{"compound": "ordered SnS1.75Te0.25", "space_group": "Pm", "system": "neutral S-on-Sn antisite defect (S_Sn) (site 1 of 4), 24-atom cell, from the pure elements", "method": "rev-vdW-DF2", "remark": "doubtful: it includes the strain energy of another functional's geometry", "formation energy [eV]": 2.0}
{"compound": "Hf2Zr3S7Se3", "system": "Sn substituting for Hf (next to 2 S and 4 Se) in a sheet, 1 in 4", "method": "optB86b-vdW", "ionization energy [eV]": 6.2}
{"compound": "Al2AgSrSi(010) surface", "space_group": "Imm2", "system": "8.8 Å film", "method": "HSE12s", "calculated band gap [eV]": 0.0}
{"compound": "SnInAg5", "space_group": "P4/mmm", "system": "Ge replacing Sn (Ge_Sn), 1 in 4", "method": "r²SCAN", "mean distance from the doped site to its 8 nearest neighbours [Å]": 2.707, "change in volume per atom [%]": -1.590}
{"compound": "Ga5InP4As2", "space_group": "C222", "system": "Si replacing As (Si_As), 1 in 4", "method": "r²SCAN", "lattice constant a [Å]": 5.568, "lattice constant b [Å]": 16.93, "lattice constant c [Å]": 5.569, "mean distance from the doped site to its 4 nearest neighbours [Å]": 2.400, "change in volume per atom [%]": -0.235}
{"compound": "ZnFe4Hf5(110) surface", "space_group": "P4/mmm", "system": "8.8 Å film", "method": "r²SCAN", "surface energy [J/m²]": 2.3}
{"compound": "Co3Fe5(100) surface", "space_group": "I4/mmm", "system": "7.9 Å film", "method": "HSE06", "remark": "doubtful: it includes the strain energy of another functional's geometry", "surface energy [J/m²]": 2.4}
{"compound": "Sr3Ag8In3", "space_group": "C2/m", "system": "neutral In-on-Ag antisite (6-fold site), 28-atom cell, from the pure elements", "method": "PBEsol", "formation energy [eV]": -0.3}